1. MgZnO₂ (C2/m, no. 12): DFT-LDA (remark: doubtful) hole effective mass (harmonic mean over directions) 0.941 m_e
2. ScTaGa₂ (Pmmm, no. 47): RPBE mean atomic volume 18.0 Å³ per atom
3. Cu₆S₅Te (P3m1, no. 156): DFT (PBE) mass density 4.885 g/cm3, average nearest-neighbour interatomic distance 2.282 angstrom, lattice parameter a 3.676 angstrom, unit-cell edge length c 19.44 angstrom, mean bond length between the Cu site and its 4 nearest neighbours 2.322 angstrom
4. SnZnTe₂, freestanding sheet: DFT (PBE) (remark: doubtful) electron affinity 4.55 eV
5. HfZr₃O₈ (Amm2, no. 38): PBE0@PBE calculated E_g^dir 6.977 eV
6. ScNbO₄ (scandium orthoniobate) (Cmmm, no. 65), +1.5% strain along [100], no Poisson relaxation: MACE-MPA-0 (machine-learned potential) frequency of the lowest Γ-point optical mode (negative values denote imaginary frequencies) -138.6 1/cm
7. CdHgIn₂Al₂O₈ (Pm, no. 6): DFT (PBE) electron effective mass m* 0.19 m_e
8. PdCuSnBi (P3m1, no. 156), lattice fixed to that of AuCuSnBi: LAK mean density of states in a window of roughly ±0.2 eV centred on E_F 0.393 states/eV per atom